Computed values

At the r2SCAN+rVV10 with HSE06 band edges level, Mg on Sn's site in Mg4SnSe6 (space group Cc) (in the growth that favours it most) (remark: further charges may be stable) shows a formation energy with Fermi level at valence band top (charge 0) of 1.45 eV, a formation energy with Fermi level at valence band top (charge -1) of 2.76 eV and a formation energy with Fermi level at valence band top (charge -2) of 4.32 eV.
According to r2SCAN+rVV10 with HSE06 band edges, the H_i defect in LaBi3Se6 (space group P21/m) (under the most favorable growth conditions for the defect) has a formation energy with Fermi level at valence band top (charge +1) of 0.59 eV and a formation energy with Fermi level at valence band top (charge -1) of 2.64 eV.